Relaxed structures from a DFT study of a Ga vacancy near the interface of pseudomorphic Al0.25Ga0.75N on GaN(0001)

They can include metastable forms and reference structures, such as a clean host or a free molecule. Learned potentials proposed many of the starting structures, and made any amorphous part.

A periodic cell (Al40Ga279N320, charge +1), relaxed in HSE06:
639
Lattice="12.7344 11.0283 0 -12.7344 11.0283 0 0 0 25.7721" pbc="T T T"
N -0.001 1.84 0.714
N -4.779 4.594 0.711
N -1.591 4.595 0.712
N 1.589 4.595 0.713
N 4.776 4.595 0.712
N -6.368 7.352 0.667
N -3.185 7.355 0.712
N -0.002 7.353 0.667
N 3.183 7.355 0.711
N 6.366 7.353 0.667
N -11.142 10.108 0.714
N -7.962 10.108 0.713
N -4.774 10.108 0.712
N -1.595 10.109 0.711
N 1.592 10.109 0.711
N 4.772 10.109 0.711
N 7.959 10.108 0.711
N 11.139 10.108 0.713
N -9.552 12.866 0.669
N -6.368 12.869 0.712
N -3.185 12.867 0.667
N -0.001 12.869 0.711
N 3.182 12.866 0.667
N 6.365 12.869 0.711
N 9.549 12.867 0.668
N -4.778 15.623 0.712
N -1.591 15.622 0.712
N 1.589 15.622 0.711
N 4.776 15.622 0.711
N -3.185 18.382 0.711
N -0.001 18.38 0.668
N 3.182 18.382 0.712
Ga -3.186 3.671 1.333
Ga -0.002 3.677 1.346
Ga 3.183 3.672 1.333
Ga -4.781 6.436 1.334
Ga -1.588 6.437 1.333
Ga 1.586 6.438 1.332
Ga 4.779 6.437 1.333
Ga -9.552 9.189 1.346
Ga -6.367 9.184 1.333
Ga -3.184 9.191 1.347
Ga -0.001 9.186 1.333
Ga 3.182 9.191 1.346
Ga 6.365 9.185 1.333
Ga 9.548 9.19 1.345
Ga 7.961 11.95 1.333
Ga -11.139 11.95 1.334
Ga -7.964 11.95 1.333
Ga -4.771 11.95 1.333
Ga -1.597 11.95 1.333
Ga 1.595 11.95 1.333
Ga 4.769 11.95 1.333
Ga 11.135 11.95 1.333
Ga -6.368 14.705 1.346
Ga -3.185 14.699 1.334
Ga -0.001 14.704 1.347
Ga 3.182 14.698 1.333
Ga 6.366 14.704 1.347
Ga -4.782 17.464 1.334
Ga -1.589 17.463 1.333
Ga 1.586 17.463 1.333
Ga 4.78 17.463 1.333
Ga -0.002 20.212 1.333
N -3.186 3.675 3.291
N -0.002 3.677 3.3
N 3.183 3.675 3.293
N -4.778 6.434 3.292
N -1.591 6.436 3.291
N 1.589 6.437 3.29
N 4.776 6.436 3.291
N -9.552 9.189 3.301
N -6.367 9.187 3.291
N -3.184 9.191 3.3
N -0.001 9.189 3.292
N 3.182 9.191 3.3
N 6.365 9.188 3.292
N 9.547 9.189 3.298
N -11.142 11.948 3.295
N -7.961 11.949 3.293
N -4.774 11.948 3.292
N -1.595 11.949 3.292
N 1.592 11.949 3.292
N 4.772 11.949 3.291
N 7.958 11.948 3.291
N 11.138 11.949 3.292
N -6.368 14.705 3.299
N -3.185 14.702 3.292
N -0.001 14.704 3.3
N 3.182 14.702 3.292
N 6.366 14.704 3.3
N -4.779 17.462 3.292
N -1.592 17.462 3.291
N 1.589 17.461 3.291
N 4.777 17.462 3.291
N -0.002 20.215 3.292
Ga -0.003 1.838 3.923
Ga -4.777 4.596 3.926
Ga -1.597 4.598 3.923
Ga 1.591 4.599 3.921
Ga 4.775 4.598 3.924
Ga -6.368 7.352 3.929
Ga -3.185 7.352 3.926
Ga -0.002 7.354 3.929
Ga 3.182 7.353 3.926
Ga 6.366 7.353 3.929
Ga -11.145 10.108 3.923
Ga -7.957 10.108 3.921
Ga -4.776 10.11 3.926
Ga -1.592 10.111 3.926
Ga 1.59 10.111 3.926
Ga 4.774 10.111 3.926
Ga 7.955 10.11 3.925
Ga 11.139 10.108 3.92
Ga -9.551 12.867 3.926
Ga -6.366 12.866 3.924
Ga -3.184 12.866 3.93
Ga -0.001 12.865 3.927
Ga 3.182 12.866 3.93
Ga 6.365 12.865 3.926
Ga 9.546 12.868 3.926
Ga -4.775 15.624 3.926
Ga -1.594 15.623 3.926
Ga 1.591 15.623 3.926
Ga 4.773 15.623 3.926
Ga -3.186 18.379 3.926
Ga -0.002 18.377 3.926
Ga 3.183 18.376 3.923
N -0.003 1.839 5.887
N -4.777 4.595 5.885
N -1.597 4.598 5.882
N 1.591 4.6 5.879
N 4.776 4.598 5.883
N -6.368 7.351 5.887
N -3.186 7.353 5.885
N -0.002 7.354 5.886
N 3.183 7.354 5.885
N 6.366 7.353 5.886
N -11.145 10.108 5.887
N -7.956 10.107 5.88
N -4.776 10.11 5.885
N -1.593 10.11 5.885
N 1.59 10.11 5.885
N 4.774 10.11 5.885
N 7.956 10.11 5.884
N 11.137 10.107 5.878
N -9.551 12.867 5.889
N -6.366 12.867 5.883
N -3.184 12.866 5.886
N -0.001 12.866 5.885
N 3.182 12.867 5.886
N 6.365 12.866 5.885
N 9.546 12.868 5.884
N -4.777 15.623 5.885
N -1.594 15.622 5.885
N 1.591 15.623 5.885
N 4.774 15.623 5.885
N -3.186 18.379 5.885
N -0.002 18.376 5.884
N 3.183 18.376 5.883
Ga -3.186 3.677 6.517
Ga -0.003 3.686 6.504
Ga 3.183 3.686 6.506
Ga -4.776 6.433 6.518
Ga -1.594 6.436 6.517
Ga 1.591 6.438 6.517
Ga 4.774 6.436 6.518
Ga -9.545 9.185 6.505
Ga -6.365 9.189 6.517
Ga -3.184 9.191 6.518
Ga -0.001 9.193 6.519
Ga 3.182 9.193 6.518
Ga 6.364 9.191 6.518
Ga 9.545 9.188 6.516
Ga -11.144 11.947 6.499
Ga -7.952 11.944 6.506
Ga -4.774 11.947 6.518
Ga -1.592 11.948 6.519
Ga 1.59 11.948 6.519
Ga 4.773 11.948 6.519
Ga 7.954 11.947 6.517
Ga 11.133 11.943 6.504
Ga -6.368 14.705 6.517
Ga -3.185 14.704 6.519
Ga -0.001 14.704 6.519
Ga 3.182 14.704 6.519
Ga 6.366 14.704 6.518
Ga -4.778 17.461 6.518
Ga -1.596 17.458 6.517
Ga 1.591 17.459 6.518
Ga 4.775 17.459 6.518
Ga -0.009 20.213 6.505
N -3.183 3.675 8.477
N 0.001 3.685 8.465
N 3.18 3.684 8.465
N -4.775 6.432 8.477
N -1.593 6.435 8.476
N 1.591 6.436 8.477
N 4.773 6.435 8.476
N -9.545 9.188 8.467
N -6.366 9.189 8.477
N -3.184 9.191 8.479
N -0.001 9.193 8.476
N 3.182 9.192 8.479
N 6.364 9.191 8.476
N 9.546 9.188 8.479
N -11.145 11.947 8.485
N -7.956 11.942 8.466
N -4.776 11.947 8.476
N -1.592 11.948 8.476
N 1.59 11.948 8.476
N 4.773 11.948 8.476
N 7.956 11.947 8.476
N 11.134 11.941 8.463
N -6.371 14.703 8.48
N -3.187 14.704 8.476
N -0.001 14.705 8.479
N 3.182 14.706 8.477
N 6.367 14.704 8.479
N -4.779 17.46 8.477
N -1.596 17.46 8.476
N 1.59 17.463 8.477
N 4.775 17.46 8.476
N -0.01 20.216 8.463
Ga -0.008 1.841 9.052
Ga -4.776 4.595 9.111
Ga -1.595 4.6 9.107
Ga 1.591 4.602 9.104
Ga 4.774 4.6 9.108
Ga -6.366 7.35 9.108
Ga -3.185 7.353 9.111
Ga -0.002 7.357 9.108
Ga 3.183 7.356 9.111
Ga 6.366 7.354 9.108
Ga -11.146 10.103 9.054
Ga -7.955 10.107 9.104
Ga -4.775 10.11 9.111
Ga -1.591 10.112 9.112
Ga 1.589 10.112 9.112
Ga 4.774 10.112 9.112
Ga 7.953 10.11 9.11
Ga 11.137 10.106 9.103
Ga -9.549 12.869 9.055
Ga -6.365 12.864 9.108
Ga -3.183 12.866 9.108
Ga -0.001 12.865 9.112
Ga 3.181 12.867 9.11
Ga 6.363 12.865 9.111
Ga 9.545 12.865 9.104
Ga -4.776 15.623 9.112
Ga -1.595 15.622 9.111
Ga 1.591 15.623 9.112
Ga 4.773 15.622 9.111
Ga -3.188 18.376 9.11
Ga -0.004 18.376 9.105
Ga 3.185 18.375 9.108
N -0.213 1.957 10.986
N -11.149 9.866 10.989
N -9.345 12.988 10.989
N -4.773 4.595 11.071
N -1.601 4.607 11.07
N 1.593 4.609 11.07
N 4.777 4.608 11.071
N -6.366 7.349 11.066
N -3.187 7.353 11.07
N -0.003 7.357 11.065
N 3.183 7.354 11.071
N 6.368 7.356 11.065
N -7.949 10.105 11.071
N -4.776 10.111 11.07
N -1.59 10.113 11.07
N 1.588 10.113 11.07
N 4.776 10.113 11.07
N 7.952 10.111 11.07
N 11.133 10.104 11.07
N -6.358 12.863 11.071
N -3.182 12.866 11.064
N 0 12.864 11.07
N 3.181 12.867 11.065
N 6.362 12.864 11.069
N 9.538 12.866 11.064
N -4.775 15.623 11.071
N -1.597 15.62 11.07
N 1.593 15.625 11.071
N 4.773 15.621 11.07
N -3.188 18.374 11.07
N -0.008 18.368 11.065
N 3.188 18.367 11.07
Ga -3.188 3.676 11.71
Ga 0.004 3.734 11.721
Ga 3.178 3.733 11.735
Ga -4.775 6.432 11.71
Ga -1.594 6.449 11.711
Ga 4.78 6.45 11.711
Ga 1.589 6.455 11.711
Ga -9.5 9.165 11.722
Ga -6.352 9.178 11.712
Ga -3.181 9.192 11.698
Ga -0.001 9.194 11.71
Ga 3.182 9.197 11.698
Ga 6.362 9.19 11.71
Ga 9.532 9.18 11.7
Ga -7.915 11.915 11.736
Ga -4.76 11.946 11.711
Ga -1.591 11.949 11.71
Ga 4.768 11.95 11.71
Ga 7.945 11.946 11.711
Ga 11.091 11.914 11.733
Ga 1.592 11.95 11.709
Ga -6.366 14.706 11.699
Ga -3.185 14.7 11.71
Ga -0.001 14.703 11.698
Ga 3.182 14.7 11.709
Ga 6.367 14.702 11.698
Ga -1.602 17.45 11.711
Ga -4.782 17.46 11.71
Ga 1.588 17.457 11.711
Ga 4.786 17.451 11.711
Ga -0.056 20.188 11.733
N -3.184 9.191 13.646
N 3.182 9.192 13.646
N 9.548 9.19 13.648
N -6.368 14.705 13.648
N -0.001 14.705 13.646
N 6.367 14.704 13.646
N -3.183 3.641 13.671
N 0.001 3.684 13.653
N 3.185 3.652 13.678
N -4.805 6.45 13.67
N -1.563 6.454 13.671
N 1.561 6.452 13.672
N 4.805 6.456 13.671
N -9.544 9.186 13.654
N -6.368 9.155 13.672
N -0.001 9.157 13.67
N 6.365 9.157 13.67
N -7.979 11.961 13.678
N -4.742 11.963 13.671
N -1.621 11.965 13.67
N 1.621 11.966 13.67
N 4.743 11.965 13.67
N 7.985 11.964 13.67
N 11.103 11.959 13.677
N -3.186 14.669 13.67
N 3.183 14.67 13.67
N -4.808 17.479 13.67
N -1.566 17.476 13.671
N 1.561 17.48 13.671
N 4.807 17.476 13.671
N -0.01 20.178 13.677
N -11.11 11.964 13.923
Ga -0.049 1.866 14.303
Ga -4.78 4.595 14.29
Ga -1.601 4.605 14.295
Ga 1.59 4.604 14.306
Ga 4.788 4.608 14.296
Al -6.366 7.35 14.277
Ga -3.186 7.357 14.291
Al -0.001 7.357 14.277
Ga 3.183 7.36 14.292
Al 6.367 7.356 14.277
Ga -11.143 10.051 14.305
Ga -7.953 10.104 14.307
Ga -4.771 10.108 14.292
Ga -1.593 10.11 14.29
Ga 1.592 10.111 14.289
Ga 4.771 10.11 14.29
Ga 7.955 10.108 14.292
Ga 11.13 10.102 14.307
Al -9.494 12.9 14.298
Ga -6.35 12.872 14.296
Al -3.18 12.866 14.276
Ga 0 12.868 14.289
Al 3.182 12.866 14.275
Ga 6.362 12.868 14.29
Al 9.536 12.869 14.281
Ga -4.775 15.624 14.29
Ga -1.592 15.618 14.29
Ga 1.589 15.619 14.29
Ga 4.777 15.618 14.29
Ga -3.187 18.38 14.292
Al -0.006 18.366 14.281
Ga 3.187 18.367 14.295
N -4.806 4.577 16.244
N -1.563 4.579 16.246
N 4.806 4.58 16.247
N -6.368 7.352 16.17
N -3.185 7.388 16.245
N -0.001 7.353 16.17
N 3.183 7.388 16.246
N 6.367 7.353 16.17
N -4.746 10.092 16.246
N -1.623 10.092 16.244
N 1.621 10.092 16.244
N 4.744 10.092 16.244
N 7.988 10.092 16.246
N -9.543 12.871 16.183
N -6.366 12.902 16.247
N -3.184 12.866 16.17
N -0.001 12.902 16.244
N 3.183 12.867 16.169
N 6.366 12.901 16.245
N 9.549 12.866 16.171
N -4.807 15.606 16.245
N -1.563 15.605 16.245
N 1.561 15.606 16.244
N 4.805 15.605 16.244
N -3.185 18.415 16.246
N -0.002 18.379 16.172
N 3.184 18.414 16.246
N -0.008 1.877 16.254
N 1.561 4.579 16.253
N -11.114 10.083 16.256
N -7.989 10.091 16.253
N 11.11 10.091 16.253
Al -3.183 9.191 16.847
Al 3.182 9.193 16.847
Ga 1.598 11.952 16.85
Al -0.001 14.704 16.846
Al 6.366 14.704 16.847
Ga -3.186 3.669 16.854
Al -0.003 3.684 16.856
Ga 3.185 3.678 16.863
Ga -4.783 6.437 16.852
Ga -1.586 6.441 16.853
Ga 1.583 6.444 16.855
Ga 4.783 6.442 16.854
Al -9.547 9.184 16.857
Ga -6.363 9.179 16.856
Ga -0.001 9.184 16.851
Ga 6.365 9.183 16.852
Al 9.545 9.188 16.851
Ga -7.957 11.948 16.863
Ga 11.126 11.95 16.862
Ga -11.136 11.951 16.854
Ga -4.765 11.951 16.854
Ga -1.598 11.952 16.851
Ga 4.766 11.952 16.851
Ga 7.962 11.951 16.853
Al -6.366 14.706 16.85
Ga -3.184 14.695 16.852
Ga 3.183 14.695 16.851
Ga -4.785 17.466 16.852
Ga -1.588 17.463 16.853
Ga 1.584 17.463 16.854
Ga 4.784 17.463 16.853
Ga -0.007 20.203 16.862
N -0.001 3.677 18.742
N -9.551 9.19 18.743
N -3.184 9.191 18.738
N 3.183 9.191 18.737
N 9.549 9.19 18.74
N -6.368 14.704 18.739
N -0.001 14.705 18.737
N 6.367 14.704 18.737
N -3.184 3.639 18.807
N 3.183 3.64 18.812
N -4.809 6.452 18.806
N -1.56 6.452 18.807
N 1.558 6.453 18.808
N 4.807 6.452 18.808
N -6.368 9.152 18.809
N -0.001 9.153 18.806
N 6.366 9.153 18.806
N -11.111 11.966 18.806
N -7.991 11.966 18.812
N -4.744 11.966 18.808
N -1.625 11.966 18.805
N 1.623 11.966 18.805
N 4.742 11.966 18.805
N 7.99 11.966 18.807
N 11.109 11.966 18.811
N -3.185 14.667 18.806
N 3.183 14.667 18.805
N -4.809 17.48 18.806
N -1.561 17.48 18.807
N 1.558 17.48 18.807
N 4.807 17.48 18.807
N -0.002 20.181 18.812
Ga -0.001 1.847 19.417
Ga -4.784 4.591 19.413
Ga -1.588 4.593 19.416
Ga 1.584 4.594 19.418
Ga 4.783 4.593 19.417
Al -6.368 7.351 19.413
Ga -3.185 7.361 19.413
Al -0.001 7.354 19.412
Ga 3.183 7.362 19.414
Al 6.367 7.353 19.412
Ga -11.137 10.105 19.417
Ga -7.965 10.104 19.418
Ga -4.768 10.105 19.414
Ga -1.599 10.106 19.412
Ga 1.597 10.106 19.412
Ga 4.767 10.106 19.412
Ga 7.963 10.106 19.414
Ga 11.133 10.104 19.418
Al -9.551 12.867 19.415
Ga -6.366 12.875 19.417
Al -3.183 12.867 19.411
Ga -0.001 12.874 19.412
Al 3.182 12.866 19.41
Ga 6.365 12.874 19.413
Al 9.548 12.867 19.414
Ga -4.782 15.62 19.413
Ga -1.586 15.619 19.413
Ga 1.584 15.618 19.413
Ga 4.781 15.618 19.413
Ga -3.185 18.387 19.414
Al -0.001 18.378 19.414
Ga 3.183 18.386 19.416
N -6.368 7.352 21.3
N -0.001 7.353 21.3
N 6.366 7.353 21.3
N -9.552 12.866 21.302
N -3.185 12.866 21.299
N 3.182 12.867 21.299
N 9.55 12.867 21.301
N -0.001 18.38 21.301
N -0.001 1.875 21.371
N -4.809 4.577 21.369
N -1.561 4.577 21.37
N 1.558 4.577 21.372
N 4.807 4.577 21.371
N -3.185 7.39 21.369
N 3.183 7.39 21.369
N -11.111 10.091 21.371
N -7.992 10.091 21.372
N -4.744 10.091 21.37
N -1.625 10.091 21.368
N 1.623 10.091 21.368
N 4.742 10.091 21.368
N 7.99 10.091 21.37
N 11.109 10.091 21.372
N -6.368 12.904 21.371
N -0.001 12.904 21.368
N 6.366 12.904 21.369
N -4.809 15.605 21.369
N -1.561 15.605 21.369
N 1.558 15.605 21.369
N 4.807 15.605 21.369
N -3.185 18.418 21.37
N 3.182 18.417 21.371
Ga -3.185 3.668 21.975
Al -0.001 3.677 21.976
Ga 3.183 3.668 21.976
Ga -4.784 6.438 21.974
Ga -1.585 6.439 21.974
Ga 1.583 6.439 21.974
Ga 4.782 6.439 21.974
Al -9.552 9.19 21.976
Ga -6.367 9.181 21.975
Al -3.184 9.191 21.974
Ga -0.001 9.182 21.973
Al 3.182 9.191 21.974
Ga 6.365 9.182 21.973
Al 9.549 9.19 21.976
Ga -11.136 11.952 21.976
Ga -7.967 11.952 21.976
Ga -4.768 11.952 21.974
Ga -1.6 11.952 21.973
Ga 1.598 11.952 21.972
Ga 4.766 11.952 21.973
Ga 7.965 11.952 21.974
Ga 11.133 11.952 21.976
Al -6.368 14.705 21.976
Ga -3.184 14.696 21.973
Al -0.001 14.704 21.974
Ga 3.182 14.695 21.973
Al 6.366 14.704 21.974
Ga -4.784 17.466 21.974
Ga -1.586 17.465 21.974
Ga 1.583 17.465 21.974
Ga 4.782 17.465 21.974
Ga -0.001 20.209 21.976
N -3.185 3.637 23.93
N 3.182 3.637 23.931
N -0.001 3.676 23.868
N -4.811 6.453 23.929
N -1.559 6.453 23.929
N 1.556 6.453 23.93
N 4.808 6.453 23.93
N -9.552 9.19 23.869
N -6.368 9.151 23.93
N -3.185 9.191 23.866
N -0.001 9.151 23.928
N 3.182 9.191 23.866
N 6.366 9.151 23.929
N 9.549 9.19 23.868
N -11.11 11.967 23.931
N -7.994 11.967 23.931
N -4.742 11.967 23.93
N -1.627 11.967 23.928
N 1.625 11.967 23.928
N 4.74 11.967 23.928
N 7.992 11.967 23.929
N 11.107 11.967 23.931
N -6.368 14.705 23.868
N -3.185 14.665 23.929
N -0.001 14.704 23.866
N 3.182 14.665 23.928
N 6.366 14.705 23.866
N -4.811 17.481 23.929
N -1.559 17.481 23.929
N 1.556 17.481 23.93
N 4.809 17.481 23.929
N -0.001 20.179 23.931
Ga -0.001 1.843 24.532
Ga -4.782 4.593 24.531
Ga -1.589 4.593 24.531
Ga 1.586 4.593 24.532
Ga 4.779 4.593 24.531
Al -6.368 7.352 24.54
Ga -3.185 7.358 24.531
Al -0.001 7.353 24.54
Ga 3.183 7.358 24.53
Al 6.366 7.353 24.54
Ga -11.139 10.107 24.532
Ga -7.964 10.107 24.532
Ga -4.772 10.107 24.531
Ga -1.597 10.107 24.53
Ga 1.595 10.107 24.53
Ga 4.769 10.107 24.53
Ga 7.961 10.107 24.53
Ga 11.136 10.107 24.532
Al -9.552 12.867 24.541
Ga -6.368 12.872 24.531
Al -3.184 12.866 24.54
Ga -0.001 12.871 24.53
Al 3.182 12.866 24.539
Ga 6.365 12.872 24.53
Al 9.549 12.867 24.54
Ga -4.78 15.621 24.531
Ga -1.588 15.62 24.531
Ga 1.586 15.62 24.53
Ga 4.778 15.62 24.53
Ga -3.185 18.385 24.531
Al -0.001 18.38 24.54
Ga 3.183 18.385 24.531
